{"formula": "half-Heusler CuMgSb", "sg": "F-43m", "xc": "PBEsol", "electronic density of states near the Fermi level (within about 0.2 eV) [states/eV per atom]": 0.153, "mean carrier speed at the Fermi energy [10⁵ m/s]": 6.591}
{"formula": "NbGe2Sb", "sg": "R3m", "xc": "PBEsol", "electronic density of states near the Fermi level (within about 0.2 eV) [states/eV per atom]": 0.570, "mean carrier speed at the Fermi energy [10⁵ m/s]": 3.604}
{"formula": "VMoP2I2", "sg": "P-6m2", "case": "external pressure of 1.5 GPa", "xc": "rev-vdW-DF2", "electronic density of states near the Fermi level (within about 0.2 eV) [states/eV per atom]": 0.943, "spin polarization near EF [%]": 51.31, "maximum local spin moment [μB]": 1.438}
{"formula": "cubic CoLaO3", "sg": "Pm-3m", "case": "external pressure of 3 GPa", "xc": "LDA", "electronic density of states near the Fermi level (within about 0.2 eV) [states/eV per atom]": 0.842, "spin polarization near EF [%]": -79.00, "maximum local spin moment [μB]": 1.163}
{"formula": "Si5Ge3Sn2", "sg": "R3m", "case": "+1.2% uniaxial strain along [0001]", "xc": "optB86b-vdW", "electronic density of states near the Fermi level (within about 0.2 eV) [states/eV per atom]": 0.045}
{"formula": "Al5Ta3", "sg": "Pmmm", "xc": "optB86b-vdW", "electronic density of states near the Fermi level (within about 0.2 eV) [states/eV per atom]": 0.489}
{"formula": "PdPt2IrSi4", "sg": "Pm", "xc": "r2SCAN", "electronic density of states near the Fermi level (within about 0.2 eV) [states/eV per atom]": 0.225}
{"formula": "rutile NbO2", "xc": "PBE+U", "electronic density of states near the Fermi level (within about 0.2 eV) [states/eV per atom]": 0.505}